First-principles data

* Si₂GeO₆ (space group C2): rigid-ion Morse (force field) volume 14 Å³/atom
* ordered ZnS₀.₅Se₀.₅ (space group P3m1), +4.5% biaxial strain in the (0001) plane: DFT (LDA) energy relative to the unstrained cell 36.59 meV/atom, mean in-plane stress, positive in tension 6.026 GPa
* Ti3Ni3Al2 (space group Pm), +2% biaxial strain in the (001) plane, other dimensions held: DFT-PBEsol density of states within about 0.2 eV of the Fermi level 0.926 states/eV per atom, energy relative to the unstrained cell 10.54 meV/atom, mean in-plane stress, positive in tension 5.999 GPa
* Ba2TiSnSe6 (space group P4/mmm): DFT-PBEsol formation energy -1.1 eV/atom
* KSe₃Cl (space group R3m): DFT-PBEsol (remark: doubtful) mean electron effective mass 1.45 m_e
* Na₂O (space group Pn3̄m): DFT-PBE calculated smallest direct gap 0.640 eV
* MoAg (space group Cmmm), +2% uniaxial strain along [001]: rSCAN density of states within about 0.2 eV of the Fermi level 0.678 states/eV per atom, mean Fermi velocity 5.695 10⁵ m/s
* RuCoNiSi₆ (space group P3m1): DFT-PBEsol formation energy -0.5 eV/atom